Computed values

We ran transition-state theory on RPBE with r2SCAN+rVV10's prefactor on a single Co adatom on Ru(0001) covered by one pseudomorphic Re layer (remark: not checked against measurements; the added element's arrangement is assumed) and found that its hopping rate per path in the easiest direction at 25 °C is 5.8e+07 s⁻¹, its hopping rate per path in the easiest direction at 100 °C is 5.1e+08 s⁻¹, its hopping rate per path in the easiest direction at 250 °C is 6e+09 s⁻¹ and its hopping rate per path in the easiest direction at 400 °C is 2.3e+10 s⁻¹.